{"compound": "gas-phase dissociative ionization e⁻ + Ta(NtBu)(OH)3 → Ta(OH)3⁺ + NtBu + 2 e⁻", "method": "PBE0-D3(BJ)//ωB97X-D3(BJ)", "remark": "not checked against measurements", "thermochemical threshold at 0 K [eV]": 12.05}